{"compound": "bixbyite In2O3", "system": "substitutional Mo on the In site complexed with substitutional Ga on the In site, charge +2, spin 1/2, on the In site with 6 O at a mean 2.19 Å and the In site with 6 O at a mean 2.19 Å, about C1 symmetry, nucleus: In with 6 O at 2.14 to 2.34 Å, 3.39 Å from the atom with the most spin", "method": "PBEsol on HSE06 geometries", "NQCC of ¹¹⁵In [MHz]": 180, "Voronoi atomic spin population ρ [electrons]": 0.004}